Computed values

compound; space group; functional; remark; ΔH_mix relative to Y2OBr2 (C2/m) and Y2OI2 (C2/m) [meV/atom]
monoclinic BrIOY2; C2/m; vdW-DF-cx; doubtful: it includes the strain energy of another functional's geometry; 2.363